Computed values

Mg4AuZn3 (space group R-3m, no. 166) by r2SCAN => formation energy -0.22 eV/atom
Hf3Zr4CN6 (space group P1, no. 1), neutral point defect V_N (site 1 of 6), 28-atom supercell, referenced to the pure elements by PBEsol => formation energy 3.37 eV
Zr2Cu2P3 (space group P-1, no. 2), neutral point defect P_i, 28-atom supercell, referenced to the pure elements by MACE-MPA-0 (machine-learned potential) => formation energy 1.87 eV
CsCr5S8 (space group C2/m, no. 12), point defect Cl_S (site 1 of 4), 6.25% Cl-doped by r2SCAN0 (remark: not the ground state) => calculated widest gap near the Fermi level 1.214 eV, net spin moment of the cell 31 μB, largest spin moment on one atom 3.390 μB
Pb2Ti3O8 (space group C2/m), (110) surface, 10.6 Å film by HSE06 => calculated band gap 3.83 eV
Ca3EuP2Br2 (space group Pm, no. 6) by HSE06 => net magnetic moment 0.88 μB/atom
Mg2AuAg (space group P4/mmm) by MS-PBEl => density of states within about 0.4 eV of the Fermi level 0.278 states/eV per atom
MnPt4PdAs (space group P4/mmm, no. 123), neutral point defect Pt_Pd, calculated in a cell of 28 atoms by r2SCAN => mean outward shift of the defect site's first shell of neighbours 0.001 Å, largest shift of a host atom 0.012 Å
MgTaNi2 (space group P4/mmm, no. 123) by r2SCAN => density of states within about 0.2 eV of the Fermi level 0.500 states/eV per atom, mean Fermi velocity 4.310 10⁵ m/s
Ba3SiO5 (space group P-43m), Bi substituting for Si, 1 in 4 by PBEsol => substitution energy 7.68 eV
MgLa4Cu (space group P4/mmm) by HSE06 => density of states within about 0.2 eV of the Fermi level 1.047 states/eV per atom
MgAgAs-type TiPtGe, point defect Cr_Ge, 1 out of 8 by PBEsol+DMFT => largest lasting moment of a d shell in the paramagnet 3.985 μB, largest instantaneous moment of a d shell 4.137 μB
La8As3PSe4 (space group R-3m, no. 166), point defect Sr_La (next to 2 As, 1 P and 3 Se), 1 out of 16 by r2SCAN+SOC => density of states within about 0.4 eV of the Fermi level 0.388 states/eV per atom
Mg3Y2Au4(0001) (space group P-3m1, no. 164), 9.5 Å thick film by r2SCAN+SOC => work function 3.58 eV
ordered Mg0.5Cd0.5S (space group P-4m2, no. 115), point defect Au_Mg, 1 out of 8 by PBEsol => calculated widest gap near the Fermi level 1.075 eV, calculated gap between filled and empty levels 0.000 eV
ordered Hf0.75Ti0.25O2 (space group Pm, no. 6), point defect P_O (site 4 of 8), 1 out of 32 by GW (G₀W₀@r2SCAN) (remark: doubtful) => calculated widest gap near the Fermi level 1.410 eV
Ta2TiSiC4 (space group P3m1, no. 156) by r2SCAN+SOC (remark: doubtful: it includes the strain energy of another functional's geometry) => formation energy -0.17 eV/atom
Sc2CrIr5B2 (space group P4/mbm, no. 127) by r2SCAN => density of states within about 0.4 eV of the Fermi level 0.343 states/eV per atom, spin polarisation near the Fermi level 65.29 %, largest spin moment on one atom 2.812 μB
Pt5SnP (space group P4/mmm, no. 123) by HSE06 => density of states within about 0.4 eV of the Fermi level 0.274 states/eV per atom
Y4Ru2Ag, (0001)-oriented film, thickness t ≈ 8 Å (ordered-cell indices) by optB86b-vdW+U+SOC => work function 2.82 eV
ZnInNO (space group Pmc21), Ga substituting for In, 1 in 8 by r2SCAN => lattice constant a 3.426 Å, lattice constant b 5.770 Å, lattice constant c 5.426 Å, mean distance from the doped site to its 4 nearest neighbours 1.934 Å, change in volume per atom -1.935 %
Y5InTe4 (space group I4/m, no. 87) by optB86b-vdW => density of states within about 0.2 eV of the Fermi level 0.432 states/eV per atom
Mg3TiTa3N8 (space group R-3m, no. 166), neutral point defect Ta_Mg, calculated in a cell of 30 atoms by r2SCAN+SOC (remark: doubtful: the average over energy may be far from the value at the Fermi level itself, and can even change the other way) => density of states within about 0.4 eV of the Fermi level 0.209 states/eV per atom
MgAlInSnO6 (space group R3, no. 146) by OFR2 (remark: doubtful) => hole mass (harmonic mean over directions) 2.370 m_e